Q: What does RPBE on r2SCAN geometries give for one impact of a neutral 25 eV Xe atom on (2×1)-reconstructed silicon (100) surface with one bromine atom bonded to each dimer atom (0° incidence (along the normal), aimed 0.1 Å from the top Si atom, passing an Br 2.1 Å above the top at 0.77 Å and an Si at the top at 0.10 Å, slab temperature 0 K) (remark: not checked against measurements; one trajectory, not a mean)?
A: The reaction energy for initial slab + free projectile → relaxed slab + outgoing species at rest is 5.62 eV.

Q: What does PBEsol on r2SCAN geometries give for one impact of a neutral 25 eV Br atom on rearranged form of bare β-Si3N4(0001) (incident along the normal, aimed at a point 0.1 Å from the highest Si atom, on a line that passes 0.10 Å from Si 0.6 Å below the top and 1.66 Å from N at the top, slab at 0 K) (remark: not checked against measurements; one trajectory, not a mean; too near zero to tell its sign)?
A: The net energy change after the Br impact: relaxed slab with the Br plus whatever left it at rest, minus pristine slab plus free Br is -0.21 eV.